Calculated properties

At the level of a mean-field microkinetic model on rev-vdW-DF2 (worse than guessing on published processes), thermal atomic layer deposition of Mo on the (111) face of molybdenum from dicarbonyl(η5-cyclopentadienyl)nitrosylmolybdenum and then H2O (doses: 10 Pa for 2 s then 100 Pa for 10 s, with 5 s purges) (remark: this model missed its lab check; the precursor already loosens a ligand as it lands; the model has no sink for the precursor's carbon, so any that stays limits growth; no sign that the precursor is stable; saturation is unsure, as dense layers rebuild the surface; rests on which adsorbates are assumed to crowd each other; the precursor may go on decomposing, so the real window may end far lower; the film may be impure) shows a highest temperature of the ALD window, scanned from 50 to 400 °C of 400 °C.

At the level of a mean-field microkinetic model on rev-vdW-DF2 (worse than guessing on published processes), thermal ALD of Rh on Rh(100) from Rh(hfac)(CO)2, then H2 (doses: 10 Pa for 2 s then 100 Pa for 10 s, with 5 s purges, hfac: hexafluoroacetylacetonate) (remark: this model missed its lab check; the model has no sink for the precursor's carbon, so any that stays limits growth; no sign that the precursor is stable; rests on which adsorbates are assumed to crowd each other; the precursor may go on decomposing, so the real window may end far lower; the film may be impure) shows a highest temperature of the ALD window, scanned from 50 to 400 °C of 400 °C.

At the level of a mean-field microkinetic model on optB88-vdW//rev-vdW-DF2 (worse than guessing on published processes), thermal atomic layer deposition of TiN from Ti(CH3)Cl3, followed by NH3 and then H2, on the mixed N/Ti-terminated TiN(100) surface (doses: 10 Pa for 2 s then 100 Pa for 10 s then 100 Pa for 10 s, with 5 s purges) (remark: this model missed its lab check; the model lacks some of a nitride's states, so a lack of growth may be false; growth from the precursor alone may be false; the model has no sink for the precursor's carbon, so any that stays limits growth; no sign that the precursor is stable) shows a highest temperature of the ALD window, scanned from 50 to 400 °C of 400 °C.

At the level of a mean-field microkinetic model on optB88-vdW//rev-vdW-DF2 (worse than guessing on published processes), thermal ALD of Ni on Ni(111) from Ni(acac)2, then H2 (doses: 10 Pa for 2 s then 100 Pa for 10 s, with 5 s purges, acac: acetylacetonate) (remark: this model missed its lab check; the model has no sink for the precursor's carbon, so any that stays limits growth; no sign that the precursor is stable) shows a highest temperature of the ALD window, scanned from 50 to 400 °C of 400 °C.

At the level of a mean-field microkinetic model on r2SCAN+rVV10//rev-vdW-DF2 (worse than guessing on published processes), thermal ALD of Ir on Ir(100) from IrCp(CO)2, then H2 (doses: 10 Pa for 2 s then 100 Pa for 10 s, with 5 s purges) (remark: this model missed its lab check; the precursor already loosens a ligand as it lands; the model has no sink for the precursor's carbon, so any that stays limits growth; no sign that the precursor is stable) shows a highest temperature of the ALD window, scanned from 50 to 400 °C of 400 °C.